DFT results

diamond cubic Si in Fd-3m, B on Si's site next to interstitial Cr, charge +1, spin 2, about Cs symmetry, nucleus: Si with 4 Si at 2.35 to 2.46 Å and 1 Cr at 2.47 Å, 2.47 Å from the atom with the most spin, mean of 2 alike by DD-PBE0 on HSE06 geometries → Voronoi spin population of the atom 0.076 electrons
4H-SiC, substitutional As impurity at the Si site complexed with an interstitial O atom, 4H polytype, charge 0, spin 1/2, on the quasi-cubic site of Si, about C1 symmetry, nucleus: C with 4 Si at 1.86 to 1.88 Å, 1.86 Å from the atom with the most spin by PBEsol on HSE06 geometries (remark: this charge is never the stable one; probably depends on the cell's size) → Voronoi spin population of the atom 0.024 electrons
monoclinic HfO2 in P2_1/c, substitutional Ni impurity at the Hf site, charge +1, spin 1/2, about C1 symmetry, nucleus: Ni with 6 O at 1.84 to 2.06 Å, part of the defect, 1.95 Å from the atom with the most spin by DD-PBE0 on HSE06 geometries (remark: a lower, rearranged state exists; the ground state is unsure) → Voronoi spin population of the atom -0.036 electrons
β-Si3N4 in P63/m, N on Si's site, charge 0, spin 1/2, about C1 symmetry, nucleus: Si with 4 N at 1.71 to 1.77 Å, 2.63 Å from the atom with the most spin by PBEsol on HSE06 geometries → Voronoi spin population of the atom 0.015 electrons